Task: estimate the rVV10 result for Ge3TeSe8 (space group R-3m) (on the lattice of Sn3TeSe8).
Answer: lowest zone-center optical phonon frequency (negative if imaginary) 49.17 cm-1

Task: estimate the GGA-PBEsol result for TaTiPd2 (space group P4mm).
Answer: Debye temperature from elastic wave velocities 332.1 K